Computed values

1. Li2MnGaN4 in No. 82: r²SCANh calculated direct gap Eg^dir 1.37 eV, crystal density 3.72 g/cm^3, E_hull (compound itself excluded from the hull) 387 meV/atom